{"formula": "ordered Zr₀.₅Ti₀.₅Si", "sg": "Pmm2", "case": "pressure: 5 GPa", "xc": "r²SCAN", "computed band-gap energy [eV]": 0.00}
{"formula": "LaLu₂AlO₆", "sg": "Pmn2₁", "xc": "GGA-PBEsol", "computed band-gap energy [eV]": 3.49}
{"formula": "BiAsS₃", "case": "two-dimensional (2D) nanosheet", "xc": "PBE+D3(BJ)", "computed band-gap energy [eV]": 1.36}
{"formula": "AgScNb₂O₇", "sg": "I4̄m2", "case": "pressure: 2.5 GPa", "xc": "GGA-PBEsol", "computed band-gap energy [eV]": 0.40}